Calculated properties

Compound  Symmetry  Case  Theory  Intrinsic resistivity at 300 K [μΩ cm]
Ag3Cu  I4/mmm, No. 139  on the lattice of Pd3Cu  GGA-PBEsol  1.5
SrAg2Y  Fm-3m, No. 225  -  GGA-PBEsol  18.1